Computed values

Formula  Space group  Theory  Mean electronic relative permittivity  Long-wavelength refractive index (mean over directions)
Ba2Sr2CaO5  Cm  r2SCAN+D3(BJ)  3.724  1.930
RbNaTeBr$_{4}$Cl$_{2}$  C2, No. 5  PBEsol  3.252  1.804
InGa$_{5}$N$_{6}$  P31m, No. 157  r2SCAN  5.766  2.401
Rb$_{3}$LuBrCl$_{5}$  P1, No. 1  PBEsol  2.598  1.612